Simulation summary

| Compound | Space group | Case | Functional | Remark | Result |
|---|---|---|---|---|---|
| tetragonal VPt3Zn2 | P4/mmm, no. 123 | - | rev-vdW-DF2 | - | density of states N(E) averaged over approximately EF ± 0.2 eV 0.533 states/eV per atom |
| rhombohedral PbMoF6 | R-3, no. 148 | - | optB88-vdW | - | density of states N(E) averaged over approximately EF ± 0.2 eV 0.968 states/eV per atom; spin polarisation of the electronic states near the Fermi level 100 %; largest local magnetic moment (spin contribution) 1.708 Bohr magnetons |
| orthorhombic Pb3Ge5 | Amm2, no. 38 | in the unit cell of Sn3Ge5 | DFT-PBEsol | - | density of states N(E) averaged over approximately EF ± 0.2 eV 0.176 states/eV per atom |
| monoclinic TaPtSe3Te | Cm, no. 8 | under biaxial strain of -3.6% in the (100) plane | vdW-DF-cx | doubtful: the average over energy may be far from the value at the Fermi level itself, and can even change the other way | density of states N(E) averaged over approximately EF ± 0.2 eV 0.581 states/eV per atom |
| tetragonal RuCuGa2 | P4/mmm, no. 123 | - | DFT-HSE06 | - | density of states N(E) averaged over approximately EF ± 0.2 eV 0.282 states/eV per atom |
| orthorhombic La2Pt2Hg | Immm, no. 71 | - | DFT-r2SCAN | doubtful: it relaxed to a cell whose proportions differ from the given one's by over 8% | density of states N(E) averaged over approximately EF ± 0.2 eV 0.551 states/eV per atom; Voigt–Reuss–Hill shear modulus 22.71 GPa; Young's modulus (Voigt–Reuss–Hill average) 62.53 GPa; Poisson's ratio νH in the Hill approximation 0.377; polycrystalline longitudinal elastic wave velocity vl 3.125 km/s; transverse sound velocity vt of the polycrystalline aggregate 1.390 km/s |
| Ir5Pt3 | P4/mmm | at 2.5 GPa | DFT-r2SCAN | - | density of states N(E) averaged over approximately EF ± 0.2 eV 1.204 states/eV per atom |
| rhombohedral YPdAu4 | R3m, no. 160 | - | DFT-HSE06 | - | density of states N(E) averaged over approximately EF ± 0.2 eV 0.425 states/eV per atom |
| trigonal Ta2W3C2N3 | P3m1, no. 156 | - | PBEsol+SOC | - | density of states N(E) averaged over approximately EF ± 0.2 eV 0.219 states/eV per atom |
| hexagonal HfNi6Al | P-6m2, no. 187 | in the unit cell of HfNi6Sn | DFT-HSE06 | - | density of states N(E) averaged over approximately EF ± 0.2 eV 0.265 states/eV per atom |
| orthorhombic HfTa2Ge2Si4 | C222, no. 21 | - | OFR2 | - | density of states N(E) averaged over approximately EF ± 0.2 eV 0.212 states/eV per atom |
| orthorhombic Nb3Ru | Immm, no. 71 | - | MS0 | - | density of states N(E) averaged over approximately EF ± 0.2 eV 0.571 states/eV per atom; avg. Fermi velocity vF 5.546 10⁵ m/s |
| orthorhombic Ru2RhNiAl4 | Pmm2, no. 25 | - | HISS | - | density of states N(E) averaged over approximately EF ± 0.2 eV 0.142 states/eV per atom |
| AuCuAl | Ama2 | - | r²SCAN+SOC | - | density of states N(E) averaged over approximately EF ± 0.2 eV 0.264 states/eV per atom |
| rhombohedral Sn3PbSi | R3m, no. 160 | - | DFT-PBEsol | - | density of states N(E) averaged over approximately EF ± 0.2 eV 0.148 states/eV per atom |
| orthorhombic Y2ZrScP2 | Immm, no. 71 | +1.6% biaxial (001) strain at constant perpendicular cell length | DFT-PBEsol | - | density of states N(E) averaged over approximately EF ± 0.2 eV 1.120 states/eV per atom; strain energy Es 7.134 meV/atom; mean in-plane stress σ∥ (positive = tensile) 3.341 GPa |